Compound; Space group; System; Method; Result; expt.
alpha-LiAlO2; R-3m; -; r2SCAN+rVV10; bulk modulus 159 GPa; -
gadolinium oxide Gd2O3; C2/m; -; HSE06, on the structure from r2SCAN; electronic permittivity 4.09; Gd2O3 (Ia-3): electronic permittivity = 4.41 (square of refractive index)
Sn2As3P; Imm2; (100) facet; r²SCAN; surface energy 0.73 J/m2; -
lanthanum hafnium tantalum oxide LaHfTaO6; Pna21; temperature: 300; r²SCAN; lattice thermal conductivity along c at 300 K by the Boltzmann equation in r2SCAN 8.08 W/(m K); -
Cr3Co2CP; Fd-3m; -; r²SCAN; "shear modulus 124 GPa; Young's modulus 310 GPa"; -
YAlTeO6; P-31c; -; r²SCAN; bulk modulus 166 GPa; -
yttrium cobalt germanide YCoGe2; Cmcm; -; r²SCAN; volume 17.5 Å³/atom; -
ScAlCO; P3m1; -; r2SCAN+rVV10; "density 3.59 g/cm³; energy above competing phases 12 meV/atom; cohesive energy 6.58 eV/atom"; -